Computed values

crystal; space group; case; theory; remark; result
Ru; P63/mmc; in tension along [0001], other stresses relaxed; r2SCAN meta-GGA; "this method missed its lab check; in r2SCAN an instability sets in before the peak"; "ideal tensile strength (first maximum of the true stress) 53.2 GPa; ideal strength normalized by Young's modulus 0.090"
gas-phase dissociative electron attachment e⁻ + AlEt2Cl → AlEtCl + C2H5⁻; -; -; CCSD(T)//ωB97X-D3(BJ); not checked against measurements; thermodynamic energy threshold E_thr at 0 K 3.51 eV
bare NiAl (110) substrate; -; "Si atom (in Br3Si; bonded to 3 Br, and to Ni of the surface) of reacted SiBr4 (split into Br3Si (on Al and Ni) and Br (on Al and Ni)), adsorbed at a surface density of 1.08 × 10¹⁴ per cm²"; RPBE ΔSCF on r2SCAN+rVV10 geometries; "not checked against measurements; other products may be lower"; Si 2p3/2 BE shift from Si with 4 bonded Br neighbors in SiBr4 vapor (WF of the adsorbate-free surface added) -3.45 eV
formation of cyclo[CCCH2CCHCHCHCH]* and H* from cyclo[CCCH2CHCHCHCHCH]* on the IrAl(110) facet with Al/Ir termination; -; -; harmonic transition-state theory on rev-vdW-DF2; this method missed its lab check on barriers; "log10 of the forward rate constant in s⁻¹ at 200 °C 0.1; log10 of the forward rate constant in s⁻¹ at 300 °C 2.4; log10 of the forward rate constant in s⁻¹ at 400 °C 4.0; log10 of the reverse reaction rate per site in s⁻¹ at unit coverages and 300 °C 6.8"
t-Hf0.5Zr0.5O2:Ca (P42/nmc) with 6.25% Ca on the cation sublattice and 3.12% charge-compensating V_O on the O sublattice; -; in-plane cell vectors of the polar phase's (111) plane scaled by +2% biaxial strain, own orientation of lowest energy, one special quasi-random Hf15Zr15Ca2O62 cell; DFT-LDA; "not checked against measurements; the tetragonal cell is distorted, and is tetragonal only on average"; tr(ε∞)/3 5.19
amorphous SiOCN with 11 at.% H (Si40O40N18C10H14 model); -; reaction Si-O + NH3 → Si-NH2 + H-O of one molecule with one Si-O bond, at one 1.68 Å bond picked for a low transition state, with the attacked Si bonded to 2 O, 1 N and 1 C, and the leaving O to 2 Si at an angle of 153° to the bond; r2SCAN+rVV10; the glass is a bond-switching model; reaction-energy zero-point correction ΔZPE (free gas and pristine glass as reference) 0.09 eV
bare C54-phase TiSi2(001); -; "reaction HfCl4 → HfCl3* + Cl* at a full inhibitor layer of acetylacetone (enol) (bound by Hacac → C5H7O2* + H*; 2.6 per nm²), less one molecule per cell,, 1.57 nm² surface unit cell"; optB88-vdW//r2SCAN+rVV10; "not checked against measurements; from a constrained structure, not a true saddle; the slab has a lower form"; "ΔE‡ relative to the separated reactants -2.61 eV; activation barrier relative to the adsorbed state 0.32 eV; ΔE‡ shift of the TS level by the inhibitor (inhibited − uninhibited, best site on each) 0.61 eV"
Te1 Zn1; -; Cr(Zn); HSE06 hybrid DFT; "spin-orbit coupling matters here, and is left out; less sure for a partly filled d or f shell; a charge may not be stable; this method missed its lab check"; "(+/0) defect level above the top of the valence band 0.08 eV; (+/0) defect level below the bottom of the conduction band 2.25 eV"
monoclinic HfO2; P21/c; Ni on Hf's site, charge -1, spin 1/2, about C1 symmetry, nucleus: Ni with 6 O at 1.86 to 2.22 Å, part of the defect and with the most spin; HSE06 hybrid DFT; "transition-metal guests' couplings missed their lab check; the ground state is unsure; much of the isotropic part may be the PAW potential's error; the orbital term is left out, and may be large"; Fermi contact term for ⁶¹Ni 46.2 MHz
B4 Cl5 La4; C2/m, monoclinic; relaxed using the r2SCAN functional, b the shortest axis and a the longest; LAK + Boltzmann transport with a constant relaxation time; "the same calculation in r2SCAN missed its lab check on Hall coefficients for a constant mean free path; may not be converged; so anisotropic that a polycrystal's value can lie far from the mean; numerically unsure, as it hardly conducts in one direction"; ordinary RH at 295 K (low-field limit, directional average, negative if electron-like) 68.1 ×10⁻¹⁰ m³/C
In-Ga-Zn oxide (amorphous, 4:2:3 metal atomic ratio); -; "Zn atom (bonded to 4 O; 2.77 Å from the defect) at an O vacancy holding two H (charge +2; as one H on metal and a hydroxyl; the missing O was bonded to 3 In; nearest metals In at 2.1 Å, In at 2.5 Å, Zn at 2.8 Å, In at 2.9 Å and Zn at 3.4 Å)"; HSE06 on r2SCAN geometries; "such values missed their lab check; a learned potential made the glass"; nuclear quadrupole coupling constant C_Q of ⁶⁷Zn 30.1 MHz
single Ni-for-Cu substitution 3.5 Å under the terminating Al plane of θ-CuAl2(001); -; -; rev-vdW-DF2; -; "vertical position of Ni above the clean surface's outermost atoms -3.47 Å; off-centre displacement of the nickel atom 0.01 Å; r(Ni–nearest Cu) 2.44 Å; r(Ni–nearest Al) 2.50 Å; atoms-in-molecules (AIM) charge of nickel -2.39 e; largest shift in a host atom's position 0.06 Å"
polar o-phase HfO2 with Si replacing 12.5% of the cations plane by plane, in adjacent cation planes normal to its a axis; -; Hf28Si4O64 cell at its equilibrium lattice parameters; GGA-PBEsol; -; "mean strain-clamped static permittivity, electronic plus ionic 23.1; clamped static relative permittivity along a (long axis) 19.2; static dielectric tensor component ε22 at constant strain 24.6; static k value along the polar c axis at fixed strain 25.5"
pristine Mo(110); -; reaction WF6 → WF5* + F*, 1.12 nm² surface unit cell; r2SCAN+rVV10; -; "atoms-in-molecules (AIM) charge of the reacting Mo atom at the transition state 0.30 e; atoms-in-molecules (AIM) charge of the reacting W atom at the transition state 2.21 e; atoms-in-molecules (AIM) charge of the reacting F atom at the transition state -0.73 e"
gas-phase dissociative ionization e⁻ + Mo(NtBu)F → Mo(NtBu) + F⁺ + 2 e⁻; -; -; PBE0-D3(BJ)//ωB97X-D3(BJ); "not checked against measurements; a ground state's spin is unsure"; thermodynamic energy threshold E_thr at 0 K 23.81 eV
TiO2 in the rutile structure with Ti partially replaced by Al and Ta (1 and 1, respectively, in 8 formula units); -; (001) epilayer, 0% biaxial strain, most stable atomic arrangement identified, sp. gr. Cm; r2SCAN+rVV10; not checked against measurements; maximum displacement d_max of O from its ideal site 0.06 Å
the reaction Mo(N(CH3)2)4* → Mo(N(CH3)2)3* + N(CH3)2* on Si-terminated tetragonal MoSi2(112) precovered with 3.6 N(CH3)2 per nm²; -; 1.65 nm² cell; optB88-vdW//rev-vdW-DF2; "the same calculation in rev-vdW-DF2 missed its lab check on clean surfaces' barriers; DFT didn't follow the whole path"; "forward barrier Ea,fwd, referenced to the adsorbed reactant 2.31 eV; saddle-point energy with respect to the gaseous reactant 1.33 eV"
HfO2/Si(001) stack; -; "O atom (bonded to 3 Hf at 2.08 to 2.13 Å; 6.5 Å into the amorphous HfO2 from the interface) in a stack"; r2SCAN ΔSCF on HSE06 geometries; "atoms' shifts narrowly missed their lab check; one small model of the interface"; O 1s XPS peak shift towards higher binding energy from the average position inside the amorphous HfO2 0.13 eV
cyclo[CCHCHCHCHCH]* → cyclo[CCCHCHCHCH]* + H* on Rh(111); -; -; harmonic transition-state theory on optB88-vdW//rev-vdW-DF2; the same calculation in rev-vdW-DF2 missed its lab check on barriers; "log10 of the forward rate constant in s⁻¹ at 200 °C 5.0; log10 of the forward rate constant in s⁻¹ at 300 °C 6.6; log10 of the forward rate constant in s⁻¹ at 400 °C 7.8; log10 of the reverse reaction rate per site in s⁻¹ at unit coverages and 300 °C 7.2"
amorphous InGaZnO4 with 6.9 OH/nm²; -; "reaction O-H* + O-Hf(NEtMe)3* → (O)2Hf(NEtMe)2* + HNEtMe (later ligand exchange; following O-H* + Hf(NEtMe)4 → O-Hf(NEtMe)3* + HNEtMe; the grafted Hf is bonded to two O of the surface), surface cell area 1.16 nm²"; RPBE//r2SCAN+rVV10; "r2SCAN+rVV10 missed its lab check on barriers; a higher saddle may lie on the way; may be largely strain; one patch of a glass that a learned potential made"; "activation energy from the start of the reaction path 0.63 eV; activation energy of the reverse reaction starting from the adsorbed products 0.28 eV"
In-Ga-Zn oxide (amorphous, 1:4:1 metal atomic ratio); -; "O atom (neighbours Zn at 1.98 Å (which has 4 O), Zn at 1.98 Å (5 O), Ga at 2.13 Å (5 O), In at 2.24 Å (5 O); 3.35 Å from the defect) at an O vacancy (charge +1; the missing O was bonded to 1 In, 1 Ga and 1 Zn; nearest metals Ga at 1.7 Å, In at 2.0 Å, Zn at 2.5 Å, Ga at 3.2 Å and Ga at 3.5 Å)"; r2SCAN meta-GGA; "not checked against measurements; a learned potential made the glass; this form is never the stable one in HSE06"; "¹⁷O Fermi contact term -44.0 MHz; principal ¹⁷O HFCC (smallest in magnitude) -31.4 MHz; ¹⁷O hyperfine tensor eigenvalue of second-largest magnitude -31.4 MHz; oxygen-17 principal hyperfine parameter A of largest magnitude -69.2 MHz"
polar orthorhombic (Pca21) Hf0.5Zr0.5O2 with Ca on 3.12% of the cation sites and compensating vacancies on 1.56% of the O sites; -; clamped to the polar phase's (111) plane at +2% biaxial strain, in its own lowest orientation, one quasi-random Zr16Hf15CaO63 cell; GGA-PBEsol; not checked against measurements; "shortest pseudocubic lattice parameter 5.083 Å; median of the three pseudocubic lattice parameters 5.106 Å; maximum pseudocubic lattice parameter 5.287 Å"
gas-phase dissociative ionization e⁻ + SeCl(NEtMe) → SeCl + NEtMe⁺ (rearranged) + 2 e⁻; -; -; CCSD(T)//ωB97X-D3(BJ); not checked against measurements; thermodynamic energy threshold E_thr at 0 K 7.61 eV
the transition state of the gas-phase protolysis Ni(acac)2 + HCl → Ni(acac)Cl + Hacac; -; "triplet path; Hacac: acetylacetone (enol), acac: acetylacetonate"; ωB97X-V; -; "abs(ν_imag) 658 cm-1; Hirshfeld group charge Q of the atoms originating from the first reactant 0.12 e; net spin population on the first reactant fragment 1.96"